Calculations on migration of the K interstitial in cubic indium oxide (path: the lowest for long-range travel, charge +1) with DFT-r2SCAN (remark: a rival form or path lies close; not checked against measurements) yield a lowest principal value of the elastic dipole difference, saddle point minus orientation-averaged ground state (positive = expansive) of -1.6 eV, a middle eigenvalue of ΔP = P_saddle − ⟨P_ground state⟩, with ⟨ ⟩ the average over orientations (positive for lattice expansion) of 5.7 eV and a maximum eigenvalue of the elastic dipole difference P_saddle − ⟨Pgs⟩, with ⟨ ⟩ the average over orientations (positive = expansive) of 6.3 eV.
With PBEsol ΔSCF on r2SCAN+rVV10 geometries, we obtain for a C atom (bonded to H, 2 C and Ru, and to Ru of the surface; one of 2 alike) of intact adsorbed (benzene)(1,3-cyclohexadiene)ruthenium on adsorbate-free Ru (0001) facet (coverage = 0.99/nm2) (remark: its lab check passed, but had no case like this; partly dissociated, with a bond stretched by over 18%; at best metastable, as a reacted form is lower) a binding energy of the C 1s photoemission line (zero at the Fermi level, calibrated using one measured line) of 284.42 eV.
With DD-PBE0 on HSE06 geometries, we obtain for a C interstitial in 3C-silicon carbide (space group #216) (3C structure, spin-1 center with net charge 0 and roughly tetragonal (D2d) symmetry) a summed spin population Σρ(C) of 1.65 electrons and a summed spin population Σρ(Si) of 0.35 electrons.
With r2SCAN+rVV10, we obtain for Cu substituting for Sc at the coincidence interface of Al3Sc(111) with two sheets of graphene (one solute atom per 0.87 nm², matched at 3:16 surface cells, rotated by 30°, graphene strained by 1.8% and 1.8%) (remark: not checked against measurements; an idealized interface, with no sites tried inside the graphene) an E_seg at the most stable segregation site, relative to a substitutional site in bulk Al3Sc (negative if bound) of -0.61 eV.
With DFT-PBEsol, we obtain for the band of the Hf-N stretch of N bonded to two C and Hf (mixed with the rock of CH3 bonded to C; 2 modes per cell) at the reacting site after the step O-H* + O-Hf(NEtMe)3* → (O)2Hf(NEtMe)2* + HNEtMe (earlier: Hf(NEtMe)4 binds at O-H and loses NEtMe as HNEtMe) on SiO2 (amorphous, surface OH: 4.1 nm⁻²) (in-plane cell area of 1.5 nm²) (remark: not checked against measurements; one small patch, and a learned potential made the glass; the product may have lower forms) an IR band intensity per simulation cell (electric field along the surface normal) of 14 km/mol.
With HISS, we obtain for Ag on Si's site in diamond cubic Si (space group Fd-3m) (net spin 1 μB at charge 0 and 2 μB at charge -1) (remark: the spin is unsure; such values missed their lab check) a full width at half maximum of the emission band at 0 K for hole capture at charge -1 of 0.09 eV.
With PBE0-D3(BJ)//ωB97X-D3(BJ), we obtain for the metathesis reaction MoO2F2 + Zn(C2H5)2 → MoO2(C2H5)F + Zn(C2H5)F in the gas phase (remark: not checked against measurements) an enthalpy change of the reaction at 298 K of -3.4 kJ/mol.
Calculations on W(CO)5 + SiH2Cl2 → W(SiH2Cl)Cl(CO)5 (gas phase, oxidative addition) with ωB97X-D3(BJ) (ωB97X-V for some structures) yield a molar activation entropy from infinitely separated reactants along the singlet reaction path at 1 bar and 298 K of -174.6 J/(mol K) and a zero-point vibrational energy contribution to the enthalpy of activation from separated reactants along the singlet path of 2.6 kJ/mol.
Calculations on an In atom (bonded to 5 O; 2.74 Å from the defect) at interstitial H (charge -1; as a hydroxyl; nearest metals Ga at 2.5 Å, Ga at 2.7 Å, In at 2.7 Å, Ga at 3.3 Å and Zn at 3.3 Å) in a-InGaZnO4 at a low density of 5.24 g/cm³ with LAK on r2SCAN geometries (remark: such values missed their lab check, which had only other elements; a learned potential made the glass; metals trap two of the electrons, and in HSE06 such forms are almost never as stable as charge +1; includes a lasting rearrangement of the glass) yield a quadrupole coupling constant C_Q of ¹¹⁵In of 182 MHz.
Calculations on an adlayer of acac on Al-terminated θ-CuAl2(001) (1.46 nm² cell, acac: acetylacetonate) with RPBE//rev-vdW-DF2 (remark: not checked against measurements; the surface itself rearranges; a forced packing, past saturation) yield an adlayer formation energy per adsorbate at 4.8 nm⁻², from CH4(g), H2O(g) and H2(g) of 6.71 eV and an adlayer formation energy per adsorbate at 5.5 nm⁻², from CH4(g), H2O(g) and H2(g) of 7.66 eV.
With ωB97M-V/C-PCM//B3LYP-D4, we obtain for the reaction of HF(aq) with the low-k SiOCH model cluster Si(CH3)3-OSiH3 that cleaves the Si–O bond (associative pathway, 3 additional explicit waters, etchant concentration 1 mol/L) (remark: this method missed its lab check) a Gibbs energy of activation at 25 °C taken as the largest increase from the reactants or any preceding minimum of 121.8 kJ/mol and a per-bond log10 TST rate (rate in s⁻¹) for 1 M etchant at T = 25 °C of -8.5.
With rev-vdW-DF2, we obtain for CH3N(CH)CHCHNCH3/CoSi(100) with mixed Co/Si termination a shortest interfacial C–Co bond, adsorbate C to surface Co of 1.84 Å, a shortest interfacial C–Si bond, adsorbate C to surface Si of 1.97 Å, a shortest interfacial N–Co bond, adsorbate N to surface Co of 1.95 Å, a d_max(C-N) within the adsorbate of 1.47 Å and a C–C bond distance in the adsorbate of 1.49 Å.
With r2SCAN+rVV10, we obtain for the reaction O-[C6H11]* + HfCl4 → O-HfCl3* + [C6H11]Cl at a full inhibitor layer of 3-hexyne (bound by hexyne + H* → C6H11*; 2.7 per nm²) on amorphous TiO2 with 4.1 OH per 100 Å² of surface (A = 1.46 nm² per cell) (remark: not checked against measurements; an unconfirmed saddle; one patch of a glass that a learned potential made) a transition-state level, with the zero of energy at the separated reactants of 0.10 eV and an ETS − EIS, with the adsorbed state as initial state (IS) of 2.02 eV.
Calculations on the reaction Rh(hfac)3* → Rh(hfac)3(g) at the added Rh atom (originally bonded to 3 Rh) on Rh(111) with an adatom (1.55 nm² cell) with RPBE//r2SCAN+rVV10 (remark: not checked against measurements; a state may be metastable; crowded by its periodic images; its electronic state is in doubt; r2SCAN+rVV10's magnetism here may be an artefact) yield a desorption energy (E_des) of the etch product of -1.98 eV.
Calculations on the gas-phase dissociative ionization e⁻ + EtPO3H2 → CH3CH2P(O)OH + OH⁺ + 2 e⁻ (parent molecule: ethylphosphonic acid) with ωB97M-V//ωB97X-D3(BJ) (remark: not checked against measurements) yield a thermochemical reaction threshold ΔE(0 K) of 18.10 eV.
Calculations on the reaction of HF with SiHF2–GeH3 (model compound for SiGe) that cleaves the Si–Ge linkage in aqueous solution (associative pathway, 3 additional explicit waters, etchant concentration 1 mol/L) with DLPNO-CCSD(T)/CBS//B3LYP-D4 plus ωB97M-V/SMD solvation (remark: this method missed its lab check; in ωB97M-V/SMD it lies below a neighboring minimum, so is no barrier from that side) yield a Gibbs energy of activation for TS1 measured from the separated reactants (Si-F formation and H transfer, 25 °C) of 33.7 kJ/mol.
With r2SCAN+rVV10, we obtain for the reaction N-[C6H12BO2]* + MoO2Cl2 → N-MoOCl2(O[C6H12BO2])* at a full inhibitor layer of pinacolborane (bound by HBpin + H* → BC6H12O2* + H2; 1.7 per nm²), less one molecule per cell, on amorphous Si3N4 with 4.3 NH2 and 4.3 NH per nm² (1.16 nm² cell) (remark: one patch of a glass that a learned potential made; the slab has a lower form) a TS bond length of the reacting B–O pair of 1.40 Å, a TS bond length of the reacting Mo–N pair of 2.11 Å and a TS bond length of the reacting B–N pair of 2.11 Å.
Calculations on polar orthorhombic ZrO2 (space group Pca2_1) with 3.12% of the cations replaced by Al and 3.12% by Ta (fully relaxed at zero stress, one Zr30AlTaO64 special quasirandom structure, uniform switching path that exchanges the polar and spacer layers) with DFT-PBEsol (remark: not checked against measurements; another path to the same state is lower) yield an activation barrier for ferroelectric switching of 81.4 meV per formula unit.
With r2SCAN + Boltzmann transport with electron-phonon scattering, we obtain for ZrCu4Ag (space group F-43m) (remark: this method missed its lab check on Hall coefficients for a constant mean free path) an ordinary Hall effect (OHE) coefficient at 295 K (weak field, negative for electrons) of -0.499 ×10⁻¹⁰ m³/C and a μ_Hall (T = 295 K, e-ph scattering only) of 1.6 cm²/(V s).
With scalar-relativistic r2SCAN, we obtain for a two-atom system of uncharged Si and Tl in free space (lowest electronic state obtained, classical binary collision, repulsive part of the potential only, thallium on silicon at rest, incident energy in the lab frame) (remark: not checked against measurements) a nuclear stopping cross-section Sn(E) at E = 828 eV of 733 eV Å², a nuclear stopping cross-section Sn(E) at E = 2483 eV of 1370 eV Å², a nuclear stopping cross-section Sn(E) at E = 8277 eV of 2410 eV Å² and a nuclear stopping cross-section Sn(E) at E = 24832 eV of 3630 eV Å².
Calculations on the reaction CuI* + Zn* → ZnI* + Cu* on Cu(111) with r2SCAN+rVV10//rev-vdW-DF2 (remark: this method puts whole depositions too far uphill) yield a reaction energy for separately adsorbed reactants and products of 0.27 eV.
Calculations on the etch reaction ZnO(s) + 2 HCl(g) + en(g) → ZnCl2(en)(g) + H2O(g) (en = ethylenediamine) of periodic bulk crystal of ZnO (space group P63mc) with r2SCAN+rVV10 yield a net reaction energy per atom removed of -1.67 eV.
Calculations on gaseous GaCl(NH2) (name: amidochlorogallium) with binary-encounter-Bethe (BEB) theory on Hartree-Fock orbitals with an ωB97M-V threshold (remark: not checked against measurements) yield a total electron impact ionisation cross-section at 70 eV of 8.61 Å², a total electron impact ionisation cross-section at 100 eV of 8.37 Å², a total electron impact ionisation cross-section at 200 eV of 6.74 Å², a total electron impact ionisation cross-section at 500 eV of 4.12 Å² and a total electron impact ionisation cross-section at 1000 eV of 2.58 Å².
With r2SCAN ΔSCF on HSE06 geometries, we obtain for the mean line of the regular Ge atoms inside the Si0.75Ge0.25 in a stack of SiO2 on strained Si0.75Ge0.25(001) lattice-matched in plane to Si (remark: one small model of the interface; the alloy is an ordered stand-in) a Ge 2p XPS chemical shift relative to the free GeH4 molecule (solid referred to the valence band edge of Si0.75Ge0.25, molecule to the vacuum level) of -7.82 eV.